At the PBEsol level, the band of the wag of NH2 bonded to Hf (one mode per cell) at the reacting site after the step O-HfBr3* + NH3 → O-HfBr2(NH2)* + HBr (earlier: HfBr4 binds at O-H and loses Br as HBr) on α-cristobalite SiO2(101) with 4.9 single silanols per nm² (1.6 nm² cell) (remark: such values missed their lab check in r2SCAN+rVV10; another conformer than in r2SCAN+rVV10; the product may have lower forms; less sure, as it couples to atoms that were held) shows an ω_harm of 528 cm^-1.

According to rev-vdW-DF2, Ru(acac)2(CO)2 adsorbed on Ru(0001) precovered with 5.0 O per nm² (1.59 nm² cell, acac: acetylacetonate) has a r_max(C–O), adsorbate-internal bonds of 1.35 angstrom, an intramolecular C–H bond length of the adsorbed species of 1.16 angstrom and a r_max(Ru–C), adsorbate-internal bonds of 2.09 angstrom.

At the r²SCAN level, wz-GaN:Li,Ta with 16.7% Li and 16.7% Ta as percentages of all cation sites (stress-free, one quasi-random Ga32Li8Ta8N48 cell, single domain) (remark: not checked against measurements) shows an elastic stiffness C11 of 247 GPa, an elastic stiffness C12 of 108 GPa, an elastic stiffness C13 of 81 GPa, an elastic stiffness C33 of 185 GPa and an elastic stiffness C44 of 73 GPa.

According to r2SCAN on HSE06 geometries, the Y–Zr complex (Y_Hf–Zr_Hf) in HfO2 (Pca21, no. 29) (charge +1, spin 1, about C1 symmetry, nucleus: Y with 7 O at 2.14 to 2.42 Å, part of the defect, 4.63 Å from the atom with the most spin) (remark: the electron may be partly the host's own) has an atomic spin population (Voronoi partitioning) of 0.002 electrons.

According to r2SCAN on HSE06 geometries, the Nb–vacancy complex (Nb_Zr–V_O) in monoclinic ZrO2 (charge -1, spin 1, on the O site with 4 Zr at a mean 2.21 Å, about C1 symmetry, nucleus: O with 3 Zr at 2.17 to 2.19 Å and 1 Nb at 2.24 Å, 2.24 Å from the atom with the most spin) (remark: in a test radical the isotropic part was over 25% off the all-electron value) has an a_iso(¹⁷O) of -1.84 MHz and an anisotropic part b of the ¹⁷O hyperfine interaction (A∥ = a_iso + 2b) of 1.80 MHz.

At the harmonic transition-state theory on r2SCAN+rVV10//rev-vdW-DF2 level, the reaction Al(EtCp)I2* → AlI2* + (EtCp)* on Al/Ir-terminated IrAl(110) (remark: the same calculation in rev-vdW-DF2 missed its lab check on barriers; an adsorbate's ring lies on the surface, and has nearly left its metal; further bonds break past the saddle) shows a log10(kf/s⁻¹) at 200 °C of 4.3, a log10(kf/s⁻¹) at 300 °C of 5.9 and a log10(kf/s⁻¹) at 400 °C of 7.0.

According to optB88-vdW//rev-vdW-DF2, the reaction 3 MoO2Br2(g) + 4 N2H4(g) → Mo(s) + 2 MoOBr3(g) + 4 H2(g) + 4 N2(g) + 4 H2O(g) (remark: this method missed its lab check, putting depositions too far uphill) has a ΔEel for the reaction of -0.48 eV, a ΔrG at 200 °C, pi = 1 bar for every gas of -6.32 eV, a ΔrG at 300 °C, pi = 1 bar for every gas of -7.29 eV and a ΔrG at 400 °C, pi = 1 bar for every gas of -8.27 eV.

At the r2SCAN+rVV10 level, a shorted capacitor of wurtzite Al0.67Sc0.33N (0001) between Mo(110) electrodes (8 cation planes thick, ordered alloy with zigzag chains of the rarer cation, bcc Mo strained to fit the film, abrupt single-domain model, with Ta in place of the metal of the electrode's first plane at its top interface, polarized away from the top interface) (remark: the same calculation in HSE06 missed its lab check) shows a conduction-band offset from the electrode Fermi level (P away from the interface) of 0.75 eV, an n-type SBH (polarization into the interface) of 1.47 eV, a Φp (P pointing away from the interface) of 2.62 eV and a hole SBH at the interface on the head side of the polarization vector of 1.90 eV.

According to rev-vdW-DF2, an ordered monolayer of the sulfonic acid C12H26O3S (R-SO3H → RSO3* + H*, R = dodecyl, H* on a surface anion) on bare α-Al2O3(1-102) (4.11 molecules per nm², 1 per cell) (remark: this kind of calculation missed its lab check) has a molecular layer thickness, taken as the vertical distance from the uncoated surface's top atom to the layer's top atom, H not counted of 14.0 angstrom.

At the ωB97M-V/SMD//B3LYP-D4 with no outer waters level, the aqueous conversion of [Bi(C2H8N2)2(H2O)4]³⁺ (distorted dodecahedral, singlet, ligand bound by 4 amine N) to [Bi(C2H8N2)(C2H9N2)(OH)(H2O)2]³⁺ (pentagonal pyramidal, singlet, ligand bound by 3 amine N, protonated at amine N) (balanced by liquid water; ligand, in any protonation state: ethylenediamine) (remark: not checked against measurements) shows a ΔG°(25 °C) of -6.8 kJ/mol.

According to HSE06, an N atom (bonded to 4 Ga at 1.91 to 1.99 Å; 2.3 Å from the defect's centre; 3.6 Å into the GaN from the interface at the N face (000-1) of GaN) at interstitial H (charge -1; 2.3 Å into the GaN from the interface at the N face (000-1) of GaN) in a stack of coherently strained Al0.25Ga0.75N on GaN(0001) (remark: one small model of the interface; the alloy is an ordered stand-in) has a q_N (IAO, ground state) of -0.85 e.

At the r²SCAN level, an O atom (bonded to 2 In and 2 Zn; to 2 In and 1 Zn without the defect; 2.82 Å from the defect) at interstitial H (charge -1; as a hydroxyl; nearest metals Zn at 2.4 Å, Ga at 2.5 Å, Zn at 2.6 Å, Ga at 2.6 Å and In at 3.1 Å) in In-Ga-Zn oxide (amorphous, 1:4:1 metal atomic ratio) (remark: such values missed their lab check; a learned potential made the glass; metals trap two of the electrons, and in HSE06 such forms are almost never as stable as charge +1; includes a lasting rearrangement of the glass) shows an electric quadrupole coupling constant C_Q of the O-17 nucleus of 3.54 MHz and a quadrupole asymmetry parameter η of 0.54.

According to DD-PBE0 on HSE06 geometries, Mn on the Sn site (Mn_Sn) in rutile SnO2 (charge -1, spin 2, about C2h symmetry, nucleus: Sn with 6 O at 2.06 to 2.10 Å, 3.66 Å from the atom with the most spin, mean of 2 alike) has an atomic spin population (Voronoi partitioning) of 0.002 electrons.

At the r2SCAN+rVV10 level, the band of the bend of SiH bonded to C and two Si (mixed with the C-Si stretch of SiH3 bonded to C; skeletal bend at C bonded to four Si; the higher in wavenumber of 2 such; one mode per cell) at the reacting site after the step SiH4(g) → SiH3* + H* (at the two atoms of one dimer (bare Si and bare C)) on clean Si(001)-2×1 (2.4 nm² cell) (remark: the structure has an imaginary mode, so may not be a minimum; the product may have lower forms) shows a contribution of the assigned motion to the band of 31 %.

According to PBEsol, B-vacancy-assisted migration of B-site Ge in cubic BAs (F-43m, no. 216) (path: the lowest for long-range travel, charge -2) (remark: not checked against measurements) has a minimum eigenvalue of ΔPij = Pij(saddle) − ⟨Pij(ground state)⟩, averaged over orientations, P being the elastic dipole tensor (positive for expansion) of -3.3 eV, a ΔP2 (ΔP1 ≤ ΔP2 ≤ ΔP3), principal values of the saddle-point elastic dipole minus the orientation-averaged ground-state dipole, positive = expansive of 1.4 eV and a ΔP_max, largest principal elastic dipole of the transition state after subtracting the orientation-averaged ground-state dipole (positive for dilatation of the crystal) of 8.4 eV.

According to rev-vdW-DF2, the band of the symmetric N-C stretch of CH3 bonded to N (3 modes per cell) at the reacting site after the step O-H* + Hf(NMe2)4 → O-Hf(NMe2)3* + HNMe2 on β-Si3N4(0001) with OH and NH coverages of 6.0 and 6.0 nm⁻² (1.5 nm² cell) (remark: such values missed their lab check in r2SCAN+rVV10; the product may have lower forms) has a mean harmonic wavenumber weighted by IR intensity of 932 cm^-1.